## Y$_{0.5}$Bi$_{0.5}$AlO$_{3}$–BiAlO$_{3}$ heterointerface, pseudomorphic on BiAlO$_{3}$(001)
a dielectric-dependent hybrid + SOC results
VBO (Y$_{0.5}$Bi$_{0.5}$AlO$_{3}$ relative to BiAlO$_{3}$): -0.101 eV
computed E$_{g}$(Y$_{0.5}$Bi$_{0.5}$AlO$_{3}$): 4.252 eV
computed E$_{g}$(BiAlO$_{3}$): 2.973 eV

## InGaAs (6.25% In)–Ge heterointerface, pseudomorphic on Ge(110)
HSE06 + SOC results
VBO (In$_{0.0625}$Ga$_{0.9375}$As relative to Ge): -0.539 eV
computed E$_{g}$(In$_{0.0625}$Ga$_{0.9375}$As): 1.204 eV
computed E$_{g}$(Ge): 0.716 eV

## β-Ga$_{2}$O$_{3}$–β-(Al$_{0.125}$Ga$_{0.875}$)$_{2}$O$_{3}$ heterointerface, pseudomorphic on β-Al$_{0.25}$In$_{0.25}$Ga$_{1.5}$O$_{3}$($\bar{2}$01)
a dielectric-dependent hybrid + SOC results
remark: this method failed a lab check: barrier for holes
VBO (β-Ga2O3 relative to β-(Al0.125Ga0.875)2O3): -0.006 eV

## MgS–AlAs$_{0.1875}$P$_{0.625}$Sb$_{0.1875}$ heterointerface, pseudomorphic on Si$_{0.125}$Ge$_{0.875}$(110)
HSE06 + SOC results
VBO (MgS relative to AlAs$_{0.1875}$P$_{0.625}$Sb$_{0.1875}$): -2.450 eV
computed E$_{g}$(MgS): 4.554 eV
computed E$_{g}$(AlAs$_{0.1875}$P$_{0.625}$Sb$_{0.1875}$): 1.670 eV